Rb2LiCl3 (P4/nmm) by r2SCAN+rVV10 (remark: without LO-TO splitting) → highest zone-center phonon frequency 488 cm-1
potassium lutetium double phosphate (P-3m1) by r2SCAN meta-GGA (remark: without LO-TO splitting) → highest zone-center phonon frequency 1189 cm-1